formula	symmetry	case	theory	result
orthorhombic WMo3S8	No. 25	(010) biaxial strain, ε = +1%	r2SCAN+D3(BJ)	largest W–ligand distance in the first coordination shell 2.410 Å; strain perpendicular to the (010) plane -0.335 %
orthorhombic TiW4	No. 69	(001) biaxial strain, ε = -1.6%	DFT (PBEsol)	largest W–ligand distance in the first coordination shell 2.746 Å; strain perpendicular to the (001) plane 1.320 %
W3Mo5N8	C2/m	+1% uniaxial strain along [001]	r2SCAN meta-GGA	largest W–ligand distance in the first coordination shell 2.205 Å; mean transverse normal strain -0.231 %
monoclinic WMoC2O2	No. 8	-1% strain applied along the [010] axis	PBE+D3(BJ)	largest W–ligand distance in the first coordination shell 2.125 Å; mean transverse normal strain 0.112 %
W2TiMoSe8	Pmm2	at 1.5 GPa	r2SCAN+D3(BJ)	largest W–ligand distance in the first coordination shell 2.529 Å; dilatation ΔV/V -3.038 %
W2MoO9	Cmmm	+0.8% biaxial strain in the (100) plane	DFT (PBE)	largest W–ligand distance in the first coordination shell 1.930 Å; strain perpendicular to the (100) plane -0.240 %
monoclinic Ti2WNiSi4	No. 6	(001) biaxial strain, ε = -1.2%	DFT (PBEsol)	largest W–ligand distance in the first coordination shell 3.227 Å; strain perpendicular to the (001) plane 1.609 %
orthorhombic TiTaW6	No. 47	(001) biaxial strain, ε = -0.8%	r2SCAN meta-GGA	largest W–ligand distance in the first coordination shell 2.773 Å; strain perpendicular to the (001) plane 0.775 %